Calculated properties

| Crystal | Theory | Remark | ε(2+/1+) − E_v [eV] | E_c − ε(2+/1+) [eV] | Charge-state transition energy E(+2/+1) on the absolute vacuum scale [eV] | ε(1+/0) − E_v [eV] | Donor ionization energy (1+/0) [eV] | Charge-state transition energy E(+1/0) on the absolute vacuum scale [eV] |
|---|---|---|---|---|---|---|---|---|
| Co_Mo-V_Te defect pair in a free-standing 2H-MoTe2 monolayer | dielectric-dependent range-separated hybrid r2SCAN | such values missed their lab check | -0.13 | 2.03 | -5.53 | 0.30 | 1.60 | -5.09 |